Computed values

crystal; symmetry; case; functional; remark; isotropic ¹¹⁹Sn hyperfine coupling a [MHz]; axial ¹¹⁹Sn hyperfine coupling b (A∥ = a + 2b) [MHz]
rutile SnO2; P42/mnm; Zn on Sn's site, charge +2, spin 2, about C2v symmetry, nucleus: Sn with 6 O at 2.02 to 2.19 Å, 3.72 Å from the atom with the most spin, mean of 4 alike; DD-PBE0 on HSE06 geometries; "a lower, rearranged state exists; the isotropic part lacks core polarization"; 30.1; 1.26